indium-doped Al0.83Sc0.17N, hexagonal BN-like polymorph with planarity enforced, 2.08% cation-site doping (stress-free, one quasi-random Al39Sc8InN48 cell) was studied in r2SCAN+rVV10, where its effective CN of Al equals 4.6, its average length of bonds to Al equals 1.964 Å, its effective CN of In equals 4.7, its average length of bonds to In equals 2.115 Å, its effective CN of Sc equals 4.9 and its average length of bonds to Sc equals 2.092 Å.

wurtzite Al0.83Sc0.17N containing 8.33 at.% lanthanum relative to total cations (stress-free, one quasi-random Al36Sc8La4N48 cell) was studied in r2SCAN+rVV10, where its effective CN of Al equals 3.9, its average length of bonds to Al equals 1.912 Å, its effective CN of La equals 4.0, its average length of bonds to La equals 2.312 Å, its effective CN of Sc equals 3.9 and its average length of bonds to Sc equals 2.081 Å.